Computed values

Crystal; Symmetry; System; Functional; Remark; Result
hexagonal TiCoAl(10-10); P6_3/mmc, hexagonal; 10.8 Å film; SG4; -; average DOS within approximately ±0.2 eV of the Fermi level 0.536 states/eV per atom
rhombohedral Rb4PtAs2(11-20); R-3m, rhombohedral; 14.5 Å film; HSE06; -; average DOS within approximately ±0.2 eV of the Fermi level 0.630 states/eV per atom
tetragonal LuPb2(100); I4/mmm, tetragonal; 9.6 Å film; r2SCAN+SOC; -; average DOS within approximately ±0.2 eV of the Fermi level 0.849 states/eV per atom
monoclinic ZrTi2Nb6(010); C2/m, monoclinic; 9.2 Å film; r2SCAN; -; average DOS within approximately ±0.2 eV of the Fermi level 1.358 states/eV per atom
D019 Fe3Ge(10-11); -; 15.1 Å film; r2SCAN; -; "average DOS within approximately ±0.2 eV of the Fermi level 0.575 states/eV per atom; DOS spin polarization near E_F -29.25 %; maximum spin magnetic moment on a single atom 2.956 μ_B"
MnAu4Ag; P4/mmm; -; PBEsol; not the ground state; "average DOS within approximately ±0.2 eV of the Fermi level 0.382 states/eV per atom; DOS spin polarization near E_F -22.38 %; maximum spin magnetic moment on a single atom 3.997 μ_B"
hexagonal Ca2Pd3Sb(10-10); P6_3/mmc, hexagonal; 4.8 Å film; HSE06; -; average DOS within approximately ±0.2 eV of the Fermi level 0.531 states/eV per atom
tetragonal Y2AuAg3(110); P4mm, tetragonal; 10.4 Å film; PBEsol; doubtful; average DOS within approximately ±0.2 eV of the Fermi level 0.584 states/eV per atom
RhNiCuGa; F-43m; (110) surface, 6.1 Å film; PBEsol; -; average DOS within approximately ±0.2 eV of the Fermi level 0.956 states/eV per atom
tetragonal Pd8Al(001); I4/mmm, tetragonal; 5.8 Å film; SG4; -; average DOS within approximately ±0.2 eV of the Fermi level 1.315 states/eV per atom
tetragonal Rh3In(100); I4/mmm, tetragonal; 5.9 Å film; HISS; -; average DOS within approximately ±0.2 eV of the Fermi level 0.691 states/eV per atom
Cr2PdTe6; P-31m; -; rVV10; -; "average DOS within approximately ±0.2 eV of the Fermi level 0.447 states/eV per atom; DOS spin polarization near E_F 27.81 %; isotropic shear modulus μ (Hill approximation) 15.91 GPa; isotropic Young's modulus in the Voigt–Reuss–Hill (VRH) scheme 42.24 GPa; stiffness matrix element C11 75.95 GPa; stiffness matrix element C12 32.48 GPa"
IrCu; -; (110) film, about 8 Å thick ({110} on the underlying tetragonal axes), with Ru for the outermost Cu; r2SCAN; -; average DOS within approximately ±0.2 eV of the Fermi level 1.223 states/eV per atom
tetragonal Pd5Ag4Zn(110); P4/mmm, tetragonal; 4.0 Å film; HSE06; -; average DOS within approximately ±0.2 eV of the Fermi level 0.209 states/eV per atom
tetragonal Mn2CoZn(110); P4mm, tetragonal; 4.0 Å film; HISS; -; "average DOS within approximately ±0.2 eV of the Fermi level 0.313 states/eV per atom; DOS spin polarization near E_F -26.18 %; maximum spin magnetic moment on a single atom 4.044 μ_B"
AuSnSb2; Cmmm; (100) surface, 11.8 Å film; vdW-DF3-opt2; -; average DOS within approximately ±0.2 eV of the Fermi level 0.537 states/eV per atom